ScMgIn (P6₃/mmc) was studied in r2SCAN meta-GGA, where its plasma frequency equals 3.59 eV, its rms Fermi velocity equals 3.98 ×10⁵ m/s, its resistivity times mean free path equals 16.9 ×10⁻¹⁶ Ω m², its lowest plasma frequency equals 3.46 eV, its highest plasma frequency equals 3.85 eV and its resistivity times mean free path along best axis equals 14.5 ×10⁻¹⁶ Ω m².
Within r2SCAN meta-GGA, NiRh₂Pt₅ (Fmmm) is found to have a plasma frequency of 5.66 eV, a rms Fermi velocity of 4.10 ×10⁵ m/s, a resistivity times mean free path of 7.27 ×10⁻¹⁶ Ω m², a lowest plasma frequency of 5.39 eV, a highest plasma frequency of 5.91 eV and a resistivity times mean free path along best axis of 6.67 ×10⁻¹⁶ Ω m².